First-principles data

Crystal; Space group; Method; Remark; Energy of mixing from SrAg5 and SrCu5 in the F-43m structure [meV/atom]
Ag₃Cu₂Sr; R3m; DFT-r2SCAN; doubtful: the cell and its end members may not have kept one structure; 91.43